DFT results

HSE06 predicts that MgZrNi (space group P-62m) has a ΔE_f of -0.17 eV/atom.

PBEsol gives ordered Fe₃Si₀.₇₅Ge₀.₂₅ (space group Pm3̄m) a ΔE_f of -0.33 eV/atom.

vdW-DF3-opt2 predicts that PdAuIn4 (space group P4/mmm) (remark: doubtful: it includes the strain energy of another functional's geometry) has a ΔE_f of -0.30 eV/atom.

rev-vdW-DF2 gives Sr2OPo (space group P4/nmm) (remark: doubtful: it includes the strain energy of another functional's geometry) a ΔE_f of -2.25 eV/atom.

r2SCAN+SOC gives Hf₂CuGa (space group Fm3̄m) a ΔE_f of -0.30 eV/atom.

HSE06 predicts that HfZrMo₄O₁₆ (space group C2) has a ΔE_f of -2.42 eV/atom.

HSE06 predicts that Ba₅SrS₅O (space group Cm) has a ΔE_f of -2.30 eV/atom.

BEEF-vdW predicts that Mn₂VGeN (space group I4/mcm) (remark: doubtful) has a ΔE_f of -0.37 eV/atom.

r2SCAN predicts that CaRuIrSi₂ (space group I4̄m2) has a ΔE_f of -0.93 eV/atom.

rVV10 gives an atomically thin sheet of ScInTe₃ (space group Cmc2₁) (layer count 1) a ΔE_f of -0.64 eV/atom.

PET-MAD-S 1.6 (machine-learned potential) predicts that In₂Ga₃AlSb₆ (space group P4̄m2) has a ΔE_f of -0.23 eV/atom.

PBEsol predicts that Ce₂Br₅ (space group P2₁/m) has a ΔE_f of -1.91 eV/atom.

r2SCAN predicts that heterogenite-3R (HCoO₂) has a ΔE_f of -1.25 eV/atom.

HSE06 predicts that Ta₃Al₂C (space group P4₁32) has a ΔE_f of -0.58 eV/atom.

SevenNet-l3i5 (machine-learned potential) gives K₄CuAgSb₂ (space group C2/m) a ΔE_f of -0.38 eV/atom.

r2SCAN+rVV10 predicts that In₄Al₃N₇ (space group I4̄m2) has a ΔE_f of -0.73 eV/atom.